Calculated properties

bare Ru(0001), surface Ru atom (bonded to H and 9 Ru, and to C of the adsorbate; level with the adsorbate-free surface's top heavy atom) beside intact adsorbed Mo(NtBu)2(NMe2)2, coverage 0.63 per nm²
functional: r²SCAN ΔSCF on r²SCAN+rVV10 geometries
remark: its lab check passed, but had no case like this; partly dissociated, with a bond stretched by over 18%
Ru 3d5/2 BE (vs. EF, one-point calibration to experiment): 279.66 eV
EB(Ru 3d5/2) − EB(substrate Ru 3d5/2): -0.34 eV
initial-state part of BE(Ru 3d5/2) − BE(substrate Ru 3d5/2): -0.30 eV
Ru 3d5/2 XPS shift due to final-state effects, measured from the substrate's own peak: -0.04 eV